First-principles data

SiCO glass without hydrogen (carbon content 9 at.%, represented by Si₄₂C₁₀O₆₄), reaction Si-C + H2O → Si-OH + H-C of one molecule with one Si-C bond, at one 1.98 Å bond picked for a low product, with the attacked Si bonded to 3 O and 1 C, and the leaving C to 4 Si at angles of 108°, 108° and 120° to the bond, in the product by r2SCAN+rVV10 (remark: the glass is a bond-switching model) -> Si(attacked)–C(leaving) distance 3.92 Å, d(Si–O) between the attacked atom and the O from the molecule 1.64 Å, distance d(O–H) between the molecule's O and the H being transferred 3.89 Å, leaving C–transferred H separation 1.10 Å
hydrogenated amorphous silicon carbonitride (SiCN:H) with 39% H (modelled as Si36N22C28H54), reaction Si-C + HF → Si-F + H-C of one molecule with one Si-C bond, at one 1.85 Å bond picked as typical, with the attacked Si bonded to 1 H, 1 N and 2 C, and the leaving C to 1 H and 3 Si at angles of 106°, 110° and 116° to the bond, in the product by r2SCAN+rVV10 (remark: the glass is a bond-switching model) -> Si(attacked)–C(leaving) distance 2.82 Å, d(Si–F) between the attacked atom and the F from the molecule 1.62 Å, distance d(F–H) between the molecule's F and the H being transferred 3.56 Å, leaving C–transferred H separation 1.08 Å
a-SiC:H with 42 at.% H (modeled as Si₄₀C₄₄H₆₀), reaction Si-C + HF → Si-F + H-C of one molecule with one Si-C bond, at one 1.89 Å bond picked as typical, with the attacked Si bonded to 4 C, and the leaving C to 2 H and 2 Si at angles of 105°, 107° and 115° to the bond, with the molecule beside it, before it reacts by r2SCAN+rVV10 (remark: the glass is a bond-switching model) -> Si(attacked)–C(leaving) distance 1.90 Å, d(Si–F) between the attacked atom and the F from the molecule 4.55 Å, distance d(F–H) between the molecule's F and the H being transferred 0.95 Å, leaving C–transferred H separation 2.00 Å
SiOCN glass (H atomic fraction 11%, model stoichiometry Si₄₀O₄₀N₁₈C₁₀H₁₄), reaction Si-C + H2O → Si-OH + H-C of one molecule with one Si-C bond, at one 1.88 Å bond picked as typical, with the attacked Si bonded to 2 O, 1 N and 1 C, and the leaving C to 2 H and 2 Si at angles of 106°, 106° and 129° to the bond, with the molecule beside it, before it reacts by r2SCAN+rVV10 (remark: the glass is a bond-switching model) -> Si(attacked)–C(leaving) distance 1.88 Å, d(Si–O) between the attacked atom and the O from the molecule 5.12 Å, distance d(O–H) between the molecule's O and the H being transferred 0.97 Å, leaving C–transferred H separation 5.49 Å